First-principles data

WGe2 in I4/mmm by r²SCAN+D3(BJ) -> formation energy 0.07 eV/atom
ordered CdSnS0.5SeTe0.5 in Pmm2, 2:2 superlattice by LAK (remark: doubtful: it includes the strain energy of another functional's geometry) -> formation energy -0.39 eV/atom
rock-salt AlP by PET-OMAD-S (machine-learned potential) -> formation energy -0.37 eV/atom; vs experiment: AlP (cubic, F-43m): formation enthalpy -164.4 kJ/mol (298 K)
NiClBr, freestanding sheet by PBE+D3(BJ) -> formation energy -0.60 eV/atom
HfSTe, freestanding sheet by DFT-PBE (remark: doubtful: it includes the strain energy of another functional's geometry) -> formation energy -1.19 eV/atom
PtSSe, freestanding sheet by PET-OMat-S (machine-learned potential) (remark: doubtful: it includes the strain energy of another functional's geometry) -> formation energy -0.37 eV/atom
PdNiSi2 in Pmn21 by DFT-PBE -> formation energy -0.46 eV/atom
CrMoN2 in P63/mmc by SevenNet-0 (machine-learned potential) -> formation energy -0.43 eV/atom